rev-vdW-DF2 with HSE06 band edges gives an oxygen-on-nitrogen substitution (O_{N}) in hexagonal boron nitride (using elemental reference phases for the atomic chemical potentials) (remark: not checked against measurements) a formation energy for E_F in the middle of the band gap of -0.31 eV and a defect charge state q (E_F at midgap) of 1 e.
r2SCAN with HSE06 band edges predicts that Re on Si's site in 4H-SiC (P63mc) (on the 2b site with 4 C neighbours at a mean 1.89 Å, with the pure elements as reservoirs) (remark: not checked against measurements) has a formation energy for E_F in the middle of the band gap of 4.43 eV and a defect charge state q (E_F at midgap) of 1 e.
HSE06 gives cobalt in an interstitial position (Co_{i}) in rutile titanium(IV) oxide (P4_2/mnm, no. 136) (using elemental reference phases for the atomic chemical potentials) (remark: a lower state may be missing; a hybrid suits this metal reservoir poorly; not checked against measurements) a formation energy for E_F in the middle of the band gap of -1.91 eV, a defect charge state q (E_F at midgap) of 3 e, an E_f(q = +4, E_F = E_VBM) of -7.71 eV, an E_f(q = +3, E_F = E_VBM) of -7.03 eV, an E_f(q = +2, E_F = E_VBM) of -4.93 eV and an E_f(q = +1, E_F = E_VBM) of -1.83 eV.
HSE06 predicts that an aluminum-on-cadmium substitution (Al_{Cd}) in wurtzite cadmium monosulfide (using elemental reference phases for the atomic chemical potentials) (remark: not checked against measurements) has a formation energy for E_F in the middle of the band gap of -1.58 eV, a defect charge state q (E_F at midgap) of 1 e and an E_f(q = +1, E_F = E_VBM) of -2.69 eV.
HSE06 gives a nitrogen-on-oxygen substitution (N_{O}) in orthorhombic ordered Hf0.5Zr0.5O2 (Cmmm, no. 65) (4g position with 1 Hf + 2 Zr coordination, d_mean = 2.10 Å, using the chemical potentials of the elemental phases) (remark: not checked against measurements) a formation energy for E_F in the middle of the band gap of 4.70 eV, a defect charge state q (E_F at midgap) of -1 e, an E_f(q = 0, E_F = E_VBM) of 5.50 eV and an E_f(q = -1, E_F = E_VBM) of 7.36 eV.
HSE06 predicts that an iron-on-zinc substitution (Fe_{Zn}) in zinc monoselenide (using elemental reference phases for the atomic chemical potentials) (remark: a hybrid suits this metal reservoir poorly; not checked against measurements) has a formation energy for E_F in the middle of the band gap of 0.41 eV, a defect charge state q (E_F at midgap) of 0.00 e, an E_f(q = +1, E_F = E_VBM) of 0.11 eV and an E_f(q = 0, E_F = E_VBM) of 0.41 eV.
r2SCAN with HSE06 band edges predicts that a gold-on-germanium substitution (Au_{Ge}) in tetragonal ordered Ge0.25Si0.75 (P-4m2, no. 115) (ordered structure, atoms exchanged with the bulk elements) (remark: not checked against measurements) has a formation energy for E_F in the middle of the band gap of 1.59 eV and a defect charge state q (E_F at midgap) of 0.00 e.
HSE06 predicts that chromium in an interstitial position (Cr_{i}) in monoclinic ordered Sc0.125Al0.875N (Cm, no. 8) (ordered structure, atoms exchanged with the bulk elements) (remark: a lower state may be missing; a hybrid suits this metal reservoir poorly; not checked against measurements) has a formation energy for E_F in the middle of the band gap of 4.57 eV, a defect charge state q (E_F at midgap) of 2 e, an E_f(q = +3, E_F = E_VBM) of -3.14 eV, an E_f(q = +2, E_F = E_VBM) of -0.81 eV, an E_f(q = +1, E_F = E_VBM) of 2.46 eV and an E_f(q = 0, E_F = E_VBM) of 6.79 eV.
HSE06 gives a calcium-on-zirconium substitution (Ca_{Zr}) in ferroelectric orthorhombic zirconium(IV) oxide (using elemental reference phases for the atomic chemical potentials) (remark: a hybrid suits this metal reservoir poorly; not checked against measurements) a formation energy for E_F in the middle of the band gap of 3.33 eV, a defect charge state q (E_F at midgap) of -2 e, an E_f(q = 0, E_F = E_VBM) of 6.58 eV and an E_f(q = -2, E_F = E_VBM) of 8.86 eV.
HSE06 predicts that Si on Hf's site in HfO2 (Pca21) (with the pure elements as reservoirs) (remark: a hybrid suits this metal reservoir poorly; not checked against measurements) has a formation energy for E_F in the middle of the band gap of 4.71 eV, a defect charge state q (E_F at midgap) of 0.00 e, an E_f(q = 0, E_F = E_VBM) of 4.71 eV, an E_f(q = -1, E_F = E_VBM) of 9.67 eV and an E_f(q = -2, E_F = E_VBM) of 14.74 eV.
r2SCAN+rVV10 with HSE06 band edges gives boron in an interstitial position (B_{i}) in 2H-moly disulfide (under the most favourable growth conditions for the dopant, Δμ_B = -0.2 eV relative to the elemental phase) (remark: a lower state may be missing; not checked against measurements) a formation energy for E_F in the middle of the band gap of 3.60 eV.
r2SCAN with HSE06 band edges predicts that Pt on Ge's site in zinc-blende GeSi (F-43m) (with the pure elements as reservoirs) (remark: not checked against measurements) has a formation energy for E_F in the middle of the band gap of 0.12 eV and a defect charge state q (E_F at midgap) of 0.00 e.
rev-vdW-DF2 with HSE06 band edges predicts that lithium in an interstitial position (Li_{i}) in sellaite (magnesium difluoride) (using elemental reference phases for the atomic chemical potentials) (remark: a lower state may be missing; not checked against measurements) has a formation energy for E_F in the middle of the band gap of -1.92 eV and a defect charge state q (E_F at midgap) of 1 e.
rev-vdW-DF2 with HSE06 band edges predicts that a gallium-on-yttrium substitution (Ga_{Y}) in monoclinic YAl3N4 (Cm, no. 8) (ordered structure, atoms exchanged with the bulk elements) (remark: not checked against measurements) has a formation energy for E_F in the middle of the band gap of 0.51 eV and a defect charge state q (E_F at midgap) of 0.00 e.
r2SCAN+rVV10 with HSE06 band edges gives an arsenic-on-zinc substitution (As_{Zn}) in zinc telluride (using elemental reference phases for the atomic chemical potentials) (remark: not checked against measurements) a formation energy for E_F in the middle of the band gap of 2.79 eV and a defect charge state q (E_F at midgap) of 1 e.
r2SCAN+rVV10 with HSE06 band edges predicts that interstitial Cu in wurtzite CdSe (P63mc) (with the pure elements as reservoirs) (remark: a lower state may be missing; not checked against measurements) has a formation energy for E_F in the middle of the band gap of 0.67 eV and a defect charge state q (E_F at midgap) of 1 e.
rev-vdW-DF2 with HSE06 band edges predicts that Ir on Si's site in diamond cubic Si (Fd-3m) (with the pure elements as reservoirs) (remark: not checked against measurements) has a formation energy for E_F in the middle of the band gap of 0.62 eV and a defect charge state q (E_F at midgap) of 1 e.
rev-vdW-DF2 with HSE06 band edges predicts that substitutional rhodium (Rh_{Ge}) in germanium (using elemental reference phases for the atomic chemical potentials) (remark: an unsure finite-size correction; not checked against measurements) has a formation energy for E_F in the middle of the band gap of 0.53 eV and a defect charge state q (E_F at midgap) of -1 e.
rev-vdW-DF2 with HSE06 band edges predicts that S on Si's site in β-MoSi2 (P6222) (with the pure elements as reservoirs) (remark: an unsure finite-size correction; not checked against measurements) has a formation energy for E_F in the middle of the band gap of 2.32 eV and a defect charge state q (E_F at midgap) of 0.00 e.
HSE06 predicts that a niobium-on-tantalum substitution (Nb_{Ta}) in anosovite-type tritantalum pentanitride (8f site, CN = 6 (N), mean bond length 2.09 Å, with elemental-phase reservoirs) (remark: a lower state may be missing; a hybrid suits this metal reservoir poorly; not checked against measurements) has a formation energy for E_F in the middle of the band gap of 0.52 eV, a defect charge state q (E_F at midgap) of 0.00 e and an E_f(q = 0, E_F = E_VBM) of 0.52 eV.
HSE06 predicts that a carbon-on-lead substitution (C_{Pb}) in rhombohedral ordered PbZr0.5Ti0.5O3 (R3m, no. 160) (Wyckoff 3a site with 9 O neighbours, mean distance 2.77 Å, chemical potentials set to the elemental phases) (remark: not checked against measurements) has a formation energy for E_F in the middle of the band gap of 1.30 eV, a defect charge state q (E_F at midgap) of 2 e and an E_f(q = +2, E_F = E_VBM) of -2.62 eV.
r2SCAN with HSE06 band edges predicts that a gallium-on-zinc substitution (Ga_{Zn}) in inverse spinel dizinc stannate (P4_122, no. 91) (Wyckoff 4a site with 6 O neighbours, mean distance 2.13 Å, chemical potentials set to the elemental phases) (remark: not checked against measurements) has a formation energy for E_F in the middle of the band gap of -1.95 eV and a defect charge state q (E_F at midgap) of 1 e.
HSE06 gives H on O's site in alpha-Al2O3 (R-3c) (with the pure elements as reservoirs) (remark: not checked against measurements) a formation energy for E_F in the middle of the band gap of 5.44 eV, a defect charge state q (E_F at midgap) of 1 e, an E_f(q = +1, E_F = E_VBM) of 1.38 eV and an E_f(q = -1, E_F = E_VBM) of 15.35 eV.
rev-vdW-DF2 with HSE06 band edges gives a bromine-on-sulfur substitution (Br_{S}) in 2H-tungsten(IV) sulfide (using elemental reference phases for the atomic chemical potentials) (remark: not checked against measurements) a formation energy for E_F in the middle of the band gap of 1.92 eV and a defect charge state q (E_F at midgap) of 1 e.
rev-vdW-DF2 with HSE06 band edges gives interstitial Li in α-AlF3 (R-3c) (with the pure elements as reservoirs) (remark: a lower state may be missing; not checked against measurements) a formation energy for E_F in the middle of the band gap of -2.49 eV and a defect charge state q (E_F at midgap) of 1 e.
r2SCAN with HSE06 band edges gives an yttrium-on-niobium substitution (Y_{Nb}) in rhombohedral lithium metaniobate (R3c, no. 161) (using elemental reference phases for the atomic chemical potentials) (remark: not checked against measurements) a formation energy for E_F in the middle of the band gap of 1.10 eV and a defect charge state q (E_F at midgap) of -2 e.
r2SCAN with HSE06 band edges predicts that an antimony-on-indium substitution (Sb_{In}) in rhombohedral IGZO (R3m, no. 160) (using elemental reference phases for the atomic chemical potentials) (remark: not checked against measurements) has a formation energy for E_F in the middle of the band gap of -0.39 eV and a defect charge state q (E_F at midgap) of 2 e.
r2SCAN with HSE06 band edges gives an arsenic-on-germanium substitution (As_{Ge}) in alpha-quartz germanium(IV) oxide (using elemental reference phases for the atomic chemical potentials) (remark: not checked against measurements) a formation energy for E_F in the middle of the band gap of 1.31 eV and a defect charge state q (E_F at midgap) of 1 e.
rev-vdW-DF2 with HSE06 band edges gives a sodium-on-lanthanum substitution (Na_{La}) in A-type lanthanum sesquioxide (using elemental reference phases for the atomic chemical potentials) (remark: not checked against measurements) a formation energy for E_F in the middle of the band gap of 4.83 eV and a defect charge state q (E_F at midgap) of -2 e.
HSE06 gives W on Ga's site in wurtzite GaN (P63mc) (with the pure elements as reservoirs) (remark: a hybrid suits this metal reservoir poorly; not checked against measurements) a formation energy for E_F in the middle of the band gap of 2.29 eV, a defect charge state q (E_F at midgap) of 2 e, an E_f(q = +3, E_F = E_VBM) of -2.38 eV, an E_f(q = +2, E_F = E_VBM) of -0.92 eV and an E_f(q = +1, E_F = E_VBM) of 1.00 eV.
r2SCAN with HSE06 band edges gives an arsenic-on-aluminum substitution (As_{Al}) in zinc-blende aluminum monophosphide (F-43m, no. 216) (using elemental reference phases for the atomic chemical potentials) (remark: not checked against measurements) a formation energy for E_F in the middle of the band gap of 2.85 eV and a defect charge state q (E_F at midgap) of 1 e.
rev-vdW-DF2 with HSE06 band edges gives a phosphorus-on-hafnium substitution (P_{Hf}) in zircon-type hafnium(IV) silicate (using elemental reference phases for the atomic chemical potentials) (remark: not checked against measurements) a formation energy for E_F in the middle of the band gap of 9.42 eV and a defect charge state q (E_F at midgap) of -1 e.